DFT results

Within rev-vdW-DF2, the reaction CpH* → (Cp)* + H* on Ru/Si-terminated CsCl-type RuSi(110) (remark: not checked against measurements) is found to have a reaction energy relative to isolated adsorbed species, without coadsorbate interactions of 0.29 eV.

Within RPBE//rev-vdW-DF2, the reaction Me-amd* + NH3* → HMe-amd* + NH2* on Ru(10-15) (HMe-amd: N,N'-dimethylacetamidine, Me-amd: N,N'-dimethylacetamidinate) (remark: not checked against measurements) is found to have a reaction energy relative to isolated adsorbed species, without coadsorbate interactions of 0.11 eV.

Within optB88-vdW//rev-vdW-DF2, CH2CCO(a) → CH2C(a) + CO(a) on the rhodium (111) surface (remark: not checked against measurements) is found to have a reaction energy relative to isolated adsorbed species, without coadsorbate interactions of -1.18 eV.

Co(NO)(a) → Co(a) + NO(a) on the (100) face of CoSi exposing both Co and Si was studied in optB88-vdW//rev-vdW-DF2 (remark: this method puts whole depositions too far uphill), where its reaction energy relative to isolated adsorbed species, without coadsorbate interactions equals 0.56 eV.

Within RPBE//rev-vdW-DF2, the reaction Ni(CH2CHCH)* → Ni* + CH2CHCH* on Ni/Si-terminated NiSi(111) (remark: this method puts whole depositions too far uphill) is found to have a reaction energy relative to isolated adsorbed species, without coadsorbate interactions of -0.12 eV.

Within RPBE//rev-vdW-DF2, the reaction W(N(CH3)2)2* → W(CH3NCH2)(N(CH3)2)* + H* on W(110) (remark: this method puts whole depositions too far uphill) is found to have a reaction energy relative to isolated adsorbed species, without coadsorbate interactions of -0.54 eV.

Within HSE06-D3(BJ)//r2SCAN+rVV10, the reaction Hf(NMe2)4 → Hf(NMe2)3* + NMe2* (with further changes of bonds; Hf(NMe2)4 = tetrakis(dimethylamido)hafnium) on hydroxylated wurtzite ZnO(0001) (5.6 bridging OH/nm²) (1.08 nm² cell) (remark: not checked against measurements; other bonds change too; the polar slab has an unscreened field) is found to have a reaction energy from the separated reactants to the adsorbed products, with the surface annealed of -4.21 eV.

Within rev-vdW-DF2//r2SCAN+rVV10, the reaction Hhfac → C5HF6O2* + H* (by C-H scission; Hhfac = hexafluoroacetylacetone (enol)) on clean Mo(110) surface (1.12 nm² cell) (remark: not checked against measurements) is found to have a reaction energy from the separated reactants to the adsorbed products, with the surface annealed of -3.41 eV.

Within rev-vdW-DF2//r2SCAN+rVV10, the reaction BH3(g) + H* → BH2* + H2(g) (exchange with a surface group; the two bonds swap partners) at a surface Si atom on H-covered Si(001)-2×1 (2.36 nm² cell) (remark: not checked against measurements; other bonds change too) is found to have an E(separated products) − E(separated reactants) of -0.24 eV.

The reaction [C4H7O2]* + HfCp(NMe2)3 → NMe2* + [C4H7O2]Hf(C5H5)(NMe2)2 (HfCp(NMe2)3 = (cyclopentadienyl)tris(dimethylamido)hafnium) at a full inhibitor layer of butanoic acid (bound by nPrCOOH + OH* → C4H7O2* + H2O; 3.4 per nm²), less one molecule per cell, on amorphous SiO2 with 4.1 OH per nm² (1.45 nm² cell) was studied in HSE06-D3(BJ)//r2SCAN+rVV10 (remark: not checked against measurements; one patch of a glass that a learned potential made; the separated products may be too high; the slab has a lower form), where its E(separated products) − E(separated reactants) equals -0.47 eV.

the reaction cyclo[CH2CH2CH2CH2CH2]* → cyclo[CH2CH2CH2CH2CH]* + H* on Si-terminated hexagonal MoSi2(10-11) was studied in r2SCAN+rVV10//rev-vdW-DF2 (remark: not checked against measurements), where its reaction energy relative to isolated adsorbed species, without coadsorbate interactions equals -0.53 eV.

the reaction Ta(CH3OH)(CH3O)2(NH)* → Ta(CH3O)2(NH)* + CH3OH* on N-terminated ε-TaN(10-11) was studied in optB88-vdW//rev-vdW-DF2 (remark: this method puts whole depositions too far uphill), where its reaction energy relative to isolated adsorbed species, without coadsorbate interactions equals -0.72 eV.